DFT results

When the F_i–As_Si pair in silicon (total magnetic moment 0 μB for q = +2 and 1 μB for q = +1) is calculated with DD-r2SCAN (remark: one charge is never the lowest (negative U); the pair isn't bound at some charges; such values missed their lab check), the vertical emission energy for radiative electron capture at charge state +2 is 0.39 eV, the vertical excitation energy from the defect level to the CBM, initial charge state +1 is 0.74 eV, the vertical emission energy for radiative capture of a hole by the defect in charge state +1 is 0.41 eV and the vertical absorption energy for exciting a valence band electron to the defect at charge +2 is 0.75 eV.
When the point defect N_O in ordered Hf0.5Zr0.5O2 (Pc, #7) (on the O sublattice with 2 Hf and 2 Zr neighbours, average bond length 2.19 Å, total magnetization 1 μB for q = +6 and 0 μB for q = +5) is calculated with r2SCAN (remark: it has rearranged away from the named sites; one charge is never the lowest (negative U); an unsure charge correction; one charge would lose its carrier to a band; a lower structure may be missing; such energies were too low in their lab check), the vertical emission energy for radiative electron capture at charge state +6 is 4.03 eV.
When the Cu_i–La_Hf pair in baddeleyite-type hafnium oxide (total magnetic moment 1 μB for q = +1 and 0 μB for q = 0) is calculated with r2SCAN (remark: such energies were too low in their lab check), the vertical emission energy for radiative electron capture at charge state +1 is 1.36 eV and the vertical excitation energy from the defect level to the CBM, initial charge state 0 is 4.28 eV.
We ran r2SCAN on the H_i–C_O pair in α-alumina (total magnetic moment 1 μB for q = -2 and 0 μB for q = -3) (remark: one charge is never the lowest (negative U); the pair isn't bound at some charges; such energies were too low in their lab check) and found that its vertical emission energy for radiative electron capture at charge state -2 is 0.13 eV, its vertical excitation energy from the defect level to the CBM, initial charge state -3 is 4.57 eV, its vertical emission energy for radiative capture of a hole by the defect in charge state -3 is 2.58 eV and its vertical absorption energy for exciting a valence band electron to the defect at charge -2 is 7.03 eV.